Crystal	Space group	Case	Method	Remark	Result
Ta2C	P-3m1	copper on the carbon site	optB86b-vdW on r2SCAN geometries	not checked against measurements	solution energy (against bulk Cu and diamond) 5.79 eV
4-atom copper cluster supported on bare β-Si3N4(0001)	-	most stable structure located, not reacted with the substrate	HSE06+D3(BJ)//r2SCAN+rVV10	the same calculation in r2SCAN+rVV10 missed its lab check; the surface is metastable, as it has a lower form	binding energy per atom against isolated adatoms (positive if bound) 0.15 eV; binding energy per atom against free atoms (positive if bound) 3.36 eV; energy to split into adsorbed clusters of 2 and 2 atoms 0.25 eV
Rh + Tl system (two neutral atoms in free space)	-	head-on approach along the lowest potential curve found, at the stated c.m. energy	scalar-relativistic PBE0	not checked against measurements	distance of closest approach (at 300 eV) 0.997 Å; distance of closest approach (at 1000 eV) 0.750 Å; distance of closest approach (at 3000 eV) 0.551 Å
a-MoO3 with 4.1 OH/nm² (Mo native oxide model)	-	reaction O-H* + Ru(EtCp)2 → O-Ru(EtCp)* + EtCpH (Ru(EtCp)2 = bis(ethylcyclopentadienyl)ruthenium), supercell area of 1.46 nm²	rev-vdW-DF2//r2SCAN+rVV10	r2SCAN+rVV10 missed its lab check on barriers; one patch of a glass that a learned potential made	transition-state energy (relative to the separated reactants) 0.01 eV
gaseous GeMe3(StBu)	-	name: (tert-butanethiolato)trimethylgermane	binary-encounter-Bethe (BEB) theory on Hartree-Fock orbitals with an ωB97M-V threshold	not checked against measurements	peak total electron-impact ionization cross section 26.4 Å²; electron energy at the peak of the ionization cross section 70 eV
shorted BaTiO3-based FeCAP (P4mm phase, (001) orientation) with Fe(001) electrodes	-	17 cation planes thick, ending in BaO, bcc Fe strained to fit the film, abrupt single-domain model, at the interface that the polarization points away from	r2SCAN+rVV10	not checked against measurements	distance from the film's outermost cations to the electrode's first plane 2.50 Å; buckling of the electrode's first plane 0.54 Å; Bader charge of the nearer half of the electrode 1.28 e/nm²; mean magnetic moment in the electrode's first plane 2.98 μB; mean Bader charge of the film's outermost O -1.33 e; greatest height of the film's O beyond its outermost cations 0.30 Å
(Mg, Nb)-codoped GaN in the rocksalt structure (8.33% and 4.17% of cation sites, respectively)	-	stress-free, Ga42Mg4Nb2N48 SQS supercell, one configuration	DFT-r2SCAN	not checked against measurements	lattice constant a 4.244 Å
gaseous AlMe3(PH3)	-	name: trimethyl(phosphine)aluminium	ωB97M-V//ωB97X-D3(BJ)	not checked against measurements; the ion is at best metastable; a dipole-bound anion wouldn't show in this basis	adiabatic electron affinity -0.24 eV
an adlayer of Cp on Ru(10-15)	-	1.69 nm² cell	rev-vdW-DF2	-	work function (4.1 per nm²) 4.01 eV; mean Bader charge per adsorbate (4.1 per nm²) -0.43 e
WC	P-6m2	WC prototype, [10-10] tensile loading, all other stresses zero	RPBE	-	true tensile stress (at 15% tensile strain) 62.6 GPa; true tensile stress (at 17.5% tensile strain) 67.2 GPa; true tensile stress (at 20% tensile strain) 70.0 GPa; true tensile stress (at 22.5% tensile strain) 70.7 GPa; true tensile stress (at 25% tensile strain) 69.8 GPa; true tensile stress (at 27.5% tensile strain) 66.8 GPa
the reaction W(cyclo[CCHCHCHCH])* → W* + cyclo[CCHCHCHCH]* on W(110)	-	-	RPBE//rev-vdW-DF2	no saddle, and the path may rise further	energy of the proposed path's top above the adsorbed reactant 0.46 eV
polar orthorhombic (Pca21) ZrO2 with Gd on 6.25% of the cation sites and F on 3.12% of the anion sites	-	stress-free, one quasi-random Zr30Gd2O62F2 cell	DFT-r2SCAN	not checked against measurements	mean optical permittivity 4.92
amorphous GaZnO_x (Ga/Zn = 1/2)	-	O atom (neighbours Ga at 1.82 Å (which has 3 O), Zn at 1.96 Å (5 O), Zn at 2.04 Å (4 O); 3.03 Å from the defect) at an O vacancy (charge +1; the missing O was bonded to 1 Ga and 2 Zn; nearest metals Zn at 1.4 Å, Ga at 1.8 Å, Zn at 3.0 Å, Zn at 3.3 Å and Ga at 3.4 Å)	HSE06 on r2SCAN geometries	not checked against measurements; a learned potential made the glass; this form is never the stable one in HSE06	isotropic ¹⁷O hyperfine coupling -37.2 MHz; principal ¹⁷O hyperfine value (smallest in size) -25.3 MHz; principal ¹⁷O hyperfine value (middle in size) -25.9 MHz; principal ¹⁷O hyperfine value (largest in size) -60.6 MHz
polar orthorhombic (Pca21) HfO2 with Si on 6.25% of the cation sites	-	clamped to the polar phase's (111) plane at 0% biaxial strain, in its own lowest orientation, one quasi-random Hf30Si2O64 cell	DFT-r2SCAN	not checked against measurements	energy relative to the polar Pca21 film 0.0 meV per formula unit
N diffusion toward the bulk at the Al(111) surface	-	starting at the energetically preferred surface site and ending at the preferred site in the first 2.15 Å below the surface, 2.0 N atoms/nm²	rev-vdW-DF2	a lower route may have been missed	overall barrier (without zero-point energy) 1.11 eV; zero-point correction to the barrier -0.04 eV; rate prefactor (300 °C) 8.9e+12 s⁻¹
Al surface vacancy on CsCl-structured RhAl(110) with mixed Al–Rh termination	-	ideal bulk-truncated surface	DFT-r2SCAN	not checked against measurements	Vineyard attempt frequency (along [001]) 7.3 THz; magnitude of the saddle's imaginary frequency (along [001]) 3.8 THz